Simulation summary

Compound; Symmetry; Case; Functional; Remark; Result
Gd2GeO5; P21/c; -; r²SCAN; -; "rms displacement at 298 K (O, a) 0.092 Å; rms displacement at 298 K (O, b) 0.084 Å; rms displacement at 298 K (O, c) 0.091 Å"
triclinic K3Ge(OH)S3·H2O; #2; -; r²SCAN; without LO-TO splitting; highest zone-center phonon frequency 3348 cm-1
CsVO3; Pbcm; holes; r²SCAN with spin–orbit coupling; The holes are so heavy that they may hop rather than move in bands, which the calculation assumes; "highest power factor over relaxation time (300 K) 14 ×10¹⁰ W/(m K² s); highest power factor over relaxation time (600 K) 15 ×10¹⁰ W/(m K² s); highest power factor over relaxation time (900 K) 15 ×10¹⁰ W/(m K² s)"
tetragonal Pd2MgSc; #123; -; r²SCAN; -; "resistivity rise at 300 K 0.35 % per K; resistivity at 77 K 1.7 μΩ cm; resistivity of 8nm wire along best of three axes at 300 K 12 μΩ cm; current weighted mean free path at 300 K 13 nm; Drude lifetime at 300 K 15 fs; electronic thermal conductivity by Wiedemann Franz at 300 K 85 W/(m K)"
matteuccite (NaHSO4·H2O); -; -; r²SCAN; -; theoretical band gap 6.2 eV
Hf6CoBi2; P-62m; -; r²SCAN; -; phonon energy below which half of the resistivity at 77 K lies 6.7 meV
trigonal ZrPdF6; #163; at 300 K; r²SCAN; -; "frequency below which heat is carried (50%) 44 cm-1; frequency below which heat is carried (90%) 122 cm-1"
trigonal Cu2YLaO4; #164; positive charge carriers (holes); r²SCAN with spin–orbit coupling; -; "highest power factor over relaxation time (300 K) 30 ×10¹⁰ W/(m K² s); highest power factor over relaxation time (600 K) 41 ×10¹⁰ W/(m K² s); highest power factor over relaxation time (900 K) 40 ×10¹⁰ W/(m K² s)"
cubic Cd7MgTe8; #216; -; r²SCAN+rVV10 and r²SCAN; signs depend on the cell's orientation; piezoelectric stress coefficient (e14) 0.10 C/m²
orthorhombic CuGeO3; #51; -; r²SCAN+rVV10; -; "mean on site force constant (Cu) 237 N/m; mean on site force constant (Ge) 559 N/m; mean on site force constant (O) 274 N/m"
tetragonal MoCu2Se4; #121; -; r²SCAN+rVV10 and r²SCAN; -; "strongest infrared line 337 cm-1; strongest infrared line's intensity 229 km/mol; total infrared intensity 288 km/mol; highest polar longitudinal frequency 343 cm-1"
monoclinic MgSrP3O2N5; #14; -; r²SCAN; -; "rms displacement at 298 K (Sr, a) 0.093 Å; rms displacement at 298 K (Sr, b) 0.084 Å; rms displacement at 298 K (Sr, c) 0.095 Å; rms displacement at 298 K (Mg, a) 0.077 Å; rms displacement at 298 K (Mg, b) 0.067 Å; rms displacement at 298 K (Mg, c) 0.083 Å"
triclinic SnCu2BaSeS3; #1; electron transport; HSE06 with spin–orbit coupling; -; "Seebeck coefficient at 600 K (doping 1e+18 per cm³) -445 μV/K; Seebeck coefficient at 600 K (doping 1e+19 per cm³) -252 μV/K; Seebeck coefficient at 600 K (doping 1e+20 per cm³) -101 μV/K; Seebeck coefficient at 600 K (doping 1e+21 per cm³) -48 μV/K"
wurtzite MgSe; P63mc; -; r²SCAN+rVV10; -; "rms displacement at 298 K (Mg, c) 0.128 Å; rms displacement at 298 K (Mg, perpendicular to c) 0.123 Å; rms displacement at 298 K (Se, c) 0.118 Å; rms displacement at 298 K (Se, perpendicular to c) 0.115 Å"
tetragonal AlGaAg2Te4; #82; electron transport; r²SCAN with spin–orbit coupling; -; "Seebeck coefficient at 600 K (doping 1e+18 per cm³) -378 μV/K; Seebeck coefficient at 600 K (doping 1e+19 per cm³) -217 μV/K; Seebeck coefficient at 600 K (doping 1e+20 per cm³) -124 μV/K; Seebeck coefficient at 600 K (doping 1e+21 per cm³) -57 μV/K"
cubic Cu3AsO4; #215; positive charge carriers (holes); HSE06 with spin–orbit coupling; -; "Seebeck coefficient at 300 K (doping 1e+18 per cm³) 697 μV/K; Seebeck coefficient at 300 K (doping 1e+19 per cm³) 522 μV/K; Seebeck coefficient at 300 K (doping 1e+20 per cm³) 325 μV/K; Seebeck coefficient at 300 K (doping 1e+21 per cm³) 144 μV/K"